formula  space group  case  functional  remark  result
reaction Al(CH3CH(CH2)CH3)3* → Al(CH3CH(CH2)CH3)2* + CH3CH(CH2)CH3* on Al/Sc-terminated Al3Sc(111) precovered with 15.3 Al per nm²  -  simulation cell of 2.03 nm² in the surface plane  harmonic transition-state theory on r²SCAN+rVV10//rev-vdW-DF2  the same calculation in rev-vdW-DF2 missed its lab check on clean surfaces' barriers; the surface itself rearranges; the layer rearranges into a higher form than its reference, and a lower one may exist; no saddle, as the path falls straight to the products; may be too fast, as any rise to the separated fragments isn't counted  log10 of the reaction probability per collision from the gas (300 °C) 0.0
hydroxylated wz-ZnO(0001) (5.6 μ-OH nm⁻²)  -  C atom (in C8H21N2Sn; bonded to 3 H and N; one of 4 alike) of the adsorbed product of the step O-H* + Sn(tBu)(NMe2)3 → O-Sn(tBu)(NMe2)2* + HNMe2, surface coverage 0.92 nm⁻²  PBEsol ΔSCF on r²SCAN+rVV10 geometries  its lab check passed, but had no case like this; the slab has an unscreened polarization field; the slab's own field lowers the top's lines by roughly 0.2 eV against the substrate's; the product may have lower forms  core-level C 1s binding energy (from the vacuum level of the adsorbate-free surface, calibrated to one measured line) 288.52 eV
zircon-type ZrSiO₄  -  (N(O) + N(O)) complex, charge -1, spin 1/2, about C1 symmetry, nucleus: Zr with 2 N at 2.04 to 2.26 Å and 6 O at 2.17 to 2.38 Å, 2.26 Å from the atom with the most spin  HSE06  this charge is never the stable one  quadrupole coupling eQVzz/h of ⁹¹Zr -43.2 MHz; field-gradient asymmetry η 0.87; net spin on the atom (in its Voronoi cell) -0.023 electrons; net s spin on the atom (in its PAW sphere) -0.003 electrons; net p spin on the atom (in its PAW sphere) -0.001 electrons; net d spin on the atom (in its PAW sphere) -0.018 electrons
SrO  Fm-3m  cleavage on the (210) plane, with a stepped cut in a cell of 5.16 × 11.54 Å  PBEsol on rescaled r²SCAN geometries  not checked against measurements; may depend on the slab's thickness  relaxed work of separation (both faces together, for the lowest structure found in r2SCAN) 1.637 J/m²
rhombohedral YOF  R-3m  As on O's site  HSE06  -  distance from the As atom to its nearest neighbour, O (charge +7) 1.73 Å; displacement of the As atom from the lattice site (charge +7) 2.55 Å; distance from the As atom to its nearest neighbour, O (charge +5) 1.77 Å; displacement of the As atom from the lattice site (charge +5) 2.48 Å; distance from the As atom to its nearest neighbour, O (charge +3) 1.85 Å; displacement of the As atom from the lattice site (charge +3) 2.75 Å
the reaction Al(CH3)2Cl* → Al(CH3)Cl* + CH3* on Al-terminated γ-TiAl(110) precovered with 4.4 N(CH3)2 per nm²  -  1.37 nm² cell  r²SCAN+rVV10//rev-vdW-DF2  the same calculation in rev-vdW-DF2 missed its lab check on clean surfaces' barriers; the slab's lower magnetic state isn't used  activation barrier from the adsorbed reactant 0.82 eV; energy of the transition state relative to the gas-phase reactant 0.25 eV
Ca-substituted wurtzite ZnO (8.33% cation-site substitution)  -  (0001) film, -2% biaxial strain, Zn₄₄Ca₄O₄₈ SQS cell, homogeneous polarization switching via the h-BN-like structure  r²SCAN+rVV10  -  volume per cation site (at the transition state) 23.43 Å³; c/a ratio (at the transition state) 1.642; calculated band gap (at the transition state) 1.48 eV
Nb (niobium metal)  Im3̄m  freestanding 0.7 nm thick membrane with (110) surface orientation, made, 3 atomic layers thick, top surface covered by an ordered nitrogen overlayer at 6.4 atoms nm⁻², T = 300 K, current ∥ [001]  r²SCAN  not checked against measurements  ballistic conductance per width 10.6 G₀/nm; ballistic conductance per cross-sectional area 1.17 ×10¹⁵ S/m²; ratio to the bulk's ballistic conductance per area 0.612; ratio to the bulk's conductivity (at the same constant relaxation time) 0.505; ratio to the clean film's ballistic conductance (along the same crystal direction) 0.689
amorphous InZnO_x (In/Zn = 1/3)  -  Zn atom (neighbours O at 1.97, 1.98 and 2.00 Å; H at 1.61 Å; nearest metal Zn at 2.82 Å; 1.61 Å from the defect) at an O vacancy holding one H (charge +1; as H on metal; the missing O was bonded to 1 In and 3 Zn; nearest metals Zn at 1.7 Å, Zn at 2.2 Å, In at 2.2 Å, Zn at 2.5 Å and Zn at 3.2 Å)  r²SCAN ΔSCF  not checked against measurements; a learned potential made the glass; without the cell's charged background, about 0.2 eV higher per unit of positive charge  core-level Zn 2p binding-energy shift (relative to its element's mean in the defect-free film) 0.60 eV
1.4×10²¹ cm⁻³ C-doped GaAlAs₂ (P-4m2 host, Al-site dopant fraction 12.5%)  -  atomically ordered alloy, neutral dopants on a regular lattice, r2SCAN cell of the dopant-free crystal, SOC off  LAK on r²SCAN geometries  not checked against measurements  shift on doping of the lowest level into which the conduction band edge splits (majority spin) -0.122 eV; spectral weight of the lowest level into which the conduction band edge splits (majority spin) 88 %; shift on doping of the second-lowest level into which the conduction band edge splits (majority spin) 0.868 eV; spectral weight of the second-lowest level into which the conduction band edge splits (majority spin) 9 %
clean Cu(110)  -  ordered monolayer of the thiol C10H5F17S (R-SH → RS* + ½ H2, R = 1H,1H,2H,2H-perfluorodecyl), molecular coverage 3.19 nm⁻², 2 per periodic cell  rev-vdW-DF2  without the metal adatoms that real thiolates bind  number of gauche bonds in the tails 0 per cell; mean number of bonds to the surface 2 per molecule; mean bond length from the molecule's S to the surface's Cu 2.26 Å
a 2-atom Ru cluster on 4H-SiC(0001), with one H on each top Si atom  -  lowest form found, including any reaction with the surface  PBEsol  the same calculation in r2SCAN+rVV10 missed its lab check; it reacts with the surface, and a lower structure may well be missing  binding energy per atom against isolated adatoms (positive if bound) 0.51 eV
amorphous In-Ga-Zn oxide (In:Ga:Zn = 1:4:1)  -  O vacancy (charge +1; the missing O was bonded to 3 Ga; nearest metals Ga at 1.8 Å, Ga at 2.1 Å, Ga at 3.0 Å, Zn at 3.1 Å and Ga at 3.5 Å)  HSE06 on r²SCAN geometries  not checked against measurements; a learned potential made the glass; this form is never the stable one in HSE06  standard deviation of the whole ESR pattern from In, Ga and H hyperfine splittings 107.0 mT; standard deviation of the whole ESR pattern from In, Ga and H hyperfine splittings (without the nucleus that adds most) 33.3 mT; participation ratio of the spin (as a share of a cell of about 170 atoms) 0.028
Ti(C₆H₆)₂* splitting into Ti(C₆H₆)* and C₆H₆* on the (111) facet of C54-TiSi₂, Si-terminated, with 8.8 Cl per nm² preadsorbed  -  simulation cell of 1.82 nm² in the surface plane  r²SCAN+rVV10//rev-vdW-DF2  the same calculation in rev-vdW-DF2 missed its lab check on clean surfaces' barriers; the surface itself rearranges; an adsorbed state may be short-lived; the layer has a lower arrangement that the search missed; the barrier may be far too high, as the path may not begin at the reactant's lowest pose; the layer rearranges into a higher form than its reference, and a lower one may exist; may include a further rebuilding of the surface; DFT didn't follow the whole path  activation barrier from the adsorbed reactant 0.29 eV
amorphous La2Si2O7  -  reaction Si-O + HBr → Si-Br + H-O of one molecule with one Si-O bond, at one 1.63 Å bond picked as typical, with the attacked Si bonded to 4 O, and the leaving O to 1 Si and 2 La at angles of 103° and 134° to the bond  r²SCAN+rVV10  this method missed its lab check on reaction energies; a learned potential made the glass; other bonds change too; the search is unsure in glasses with a metal; the molecule splits at another bond first  reaction energy (from the free gas and the empty glass, negative if favourable) 0.86 eV
clean Ru(101̄0) surface after uptake of 6.5 N atoms/nm²  -  reaction 1/2 N2(g) → N(surface), lateral cell area of 0.92 nm²  RPBE//r²SCAN+rVV10  r2SCAN+rVV10 missed its lab check; r2SCAN+rVV10's magnetism here may be an artefact  mean reaction energy (from zero up to this coverage) -0.23 eV; mean reaction energy (from 4.4 per nm² up to this coverage) -0.01 eV